When interstitial H near the GeO2/Ge(111) interface (1.5 Å into the amorphous GeO2 from interface 1, bonded to 1 O at charge +1, bonded to 1 O at charge -1) is calculated with HSE06 hybrid DFT (remark: one site in one model; shallow levels aren't counted; the H stays a proton, with its electrons on the stack's own atoms), the energetically favored charge state with E_F at the VBM of germanium is 1 e and the stable defect charge at the n-type limit of the Ge gap (E_F = E_CBM) is -1 e.